Calculated properties

With r²SCAN, we obtain for an In atom (bonded to 5 O; 3.21 Å from the defect) at interstitial H (charge +1; as a hydroxyl; nearest metals Ga at 2.5 Å, Ga at 2.5 Å, Zn at 2.6 Å, In at 2.9 Å and In at 3.2 Å) in amorphous InGaZnO4 of low density (4.75 g/cm³) (remark: not checked against measurements; a learned potential made the glass; the structure isn't a minimum in HSE06; without the cell's charged background, about 0.2 eV higher per unit of positive charge; with the core hole its sign may differ) an initial-state ΔBE(In 1s) vs. the In mean in the defect-free film of 0.13 eV and an In 1s binding energy shift without final-state effects, relative to the same atom in the absence of the defect of 0.09 eV.
Calculations on an In atom (bonded to 6 O; to 7 O without the defect; 3.25 Å from the defect) at an O vacancy holding one H (charge -1; as H on metal; the missing O was bonded to 2 In and 1 Ga; nearest metals In at 2.0 Å, In at 2.0 Å, In at 3.4 Å, In at 3.4 Å and In at 3.5 Å) in amorphous In-Ga-O with In:Ga = 3:1 with r²SCAN (remark: not checked against measurements; a learned potential made the glass; metals trap two of the electrons, and in HSE06 such forms are almost never as stable as charge +1; without the cell's charged background, about 0.2 eV higher per unit of positive charge; with the core hole its sign may differ) yield an initial-state ΔBE(In 1s) vs. the In mean in the defect-free film of 0.05 eV and an In 1s binding energy shift without final-state effects, relative to the same atom in the absence of the defect of -0.08 eV.
With r²SCAN, we obtain for an In atom (bonded to 6 O; 2.46 Å from the defect) at an O vacancy (charge 0; the missing O was bonded to 1 In and 2 Ga; nearest metals Ga at 1.7 Å, Ga at 1.7 Å, In at 2.5 Å, In at 2.9 Å and Ga at 3.2 Å) in amorphous In-Ga-O with In:Ga = 1:1 (remark: not checked against measurements; a learned potential made the glass; with the core hole its sign may differ) an initial-state ΔBE(In 1s) vs. the In mean in the defect-free film of -0.06 eV and an In 1s binding energy shift without final-state effects, relative to the same atom in the absence of the defect of -0.23 eV.
Calculations on an In atom (bonded to 6 O; 3.84 Å from the defect) at an O vacancy holding one H (charge -1; as H on metal; the missing O was bonded to 2 In and 2 Zn; nearest metals In at 1.3 Å, In at 1.7 Å, In at 2.8 Å, Zn at 3.8 Å and Ga at 3.8 Å) in amorphous In-Ga-Zn oxide (In:Ga:Zn = 3:1:2) with r²SCAN (remark: not checked against measurements; a learned potential made the glass; metals trap two of the electrons, and in HSE06 such forms are almost never as stable as charge +1; without the cell's charged background, about 0.2 eV higher per unit of positive charge; with the core hole its sign may differ) yield an initial-state ΔBE(In 1s) vs. the In mean in the defect-free film of -0.03 eV and an In 1s binding energy shift without final-state effects, relative to the same atom in the absence of the defect of 0.09 eV.
Calculations on an In atom (bonded to 5 O; 3.12 Å from the defect) at interstitial H (charge -1; as a hydroxyl; nearest metals Zn at 2.5 Å, Ga at 2.8 Å, In at 2.8 Å, In at 3.0 Å and In at 3.0 Å) in amorphous 2:1:1 indium-gallium-zinc oxide with r²SCAN (remark: not checked against measurements; a learned potential made the glass; it may ionize in a larger cell; metals trap two of the electrons, and in HSE06 such forms are almost never as stable as charge +1; without the cell's charged background, about 0.2 eV higher per unit of positive charge; with the core hole its sign may differ) yield an initial-state ΔBE(In 1s) vs. the In mean in the defect-free film of -0.28 eV and an In 1s binding energy shift without final-state effects, relative to the same atom in the absence of the defect of 0.09 eV.
With r²SCAN, we obtain for an In atom (bonded to 6 O; to 5 O without the defect; 3.10 Å from the defect) at an O vacancy (charge 0; the missing O was bonded to 4 In; nearest metals In at 1.8 Å, In at 2.2 Å, In at 2.9 Å, In at 3.0 Å and In at 3.1 Å) in amorphous In2O3 (remark: not checked against measurements; a learned potential made the glass; it may ionize in a larger cell; includes a lasting rearrangement of the glass; with the core hole its sign may differ) an initial-state ΔBE(In 1s) vs. the In mean in the defect-free film of 0.12 eV and an In 1s binding energy shift without final-state effects, relative to the same atom in the absence of the defect of 0.17 eV.
Calculations on an In atom (bonded to 5 O and 1 H; to 6 O without the defect; 2.31 Å from the defect) at an O vacancy holding two H (charge +2; as one H on metal and a hydroxyl; the missing O was bonded to 4 In; nearest metals In at 2.1 Å, In at 2.2 Å, In at 2.3 Å, In at 2.3 Å and In at 3.4 Å) in amorphous 10:1:1 indium-gallium-zinc oxide with r²SCAN (remark: not checked against measurements; a learned potential made the glass; without the cell's charged background, about 0.2 eV higher per unit of positive charge; with the core hole its sign may differ) yield an initial-state ΔBE(In 1s) vs. the In mean in the defect-free film of 0.25 eV and an In 1s binding energy shift without final-state effects, relative to the same atom in the absence of the defect of 0.38 eV.
Calculations on an In atom (bonded to 5 O; 3.58 Å from the defect) at interstitial H (charge +1; as a hydroxyl; nearest metals Zn at 2.4 Å, Zn at 2.5 Å, Zn at 2.6 Å, In at 2.8 Å and In at 3.6 Å) in amorphous 4:2:3 indium-gallium-zinc oxide with r²SCAN (remark: not checked against measurements; a learned potential made the glass; includes a lasting rearrangement of the glass; without the cell's charged background, about 0.2 eV higher per unit of positive charge; with the core hole its sign may differ) yield an initial-state ΔBE(In 1s) vs. the In mean in the defect-free film of 0.10 eV and an In 1s binding energy shift without final-state effects, relative to the same atom in the absence of the defect of -0.18 eV.
Calculations on an In atom (bonded to 5 O; 3.98 Å from the defect) at an O vacancy holding one H (charge +1; as H on metal; the missing O was bonded to 1 In and 3 Zn; nearest metals Zn at 1.6 Å, Zn at 2.3 Å, In at 2.3 Å, Zn at 2.9 Å and Zn at 3.6 Å) in amorphous In-Zn-O with In:Zn = 1:2 with r²SCAN (remark: not checked against measurements; a learned potential made the glass; includes a lasting rearrangement of the glass; without the cell's charged background, about 0.2 eV higher per unit of positive charge; with the core hole its sign may differ) yield an initial-state ΔBE(In 1s) vs. the In mean in the defect-free film of -0.24 eV and an In 1s binding energy shift without final-state effects, relative to the same atom in the absence of the defect of -0.43 eV.
Calculations on an In atom (bonded to 6 O; to 5 O without the defect; 3.50 Å from the defect) at an O vacancy holding one H (charge +1; as H on metal; the missing O was bonded to 4 In; nearest metals In at 2.0 Å, In at 2.1 Å, In at 2.2 Å, In at 2.8 Å and In at 3.7 Å) in amorphous 4:1:1 indium-gallium-zinc oxide with r²SCAN (remark: not checked against measurements; a learned potential made the glass; without the cell's charged background, about 0.2 eV higher per unit of positive charge; with the core hole its sign may differ) yield an initial-state ΔBE(In 1s) vs. the In mean in the defect-free film of 0.11 eV and an In 1s binding energy shift without final-state effects, relative to the same atom in the absence of the defect of 0.39 eV.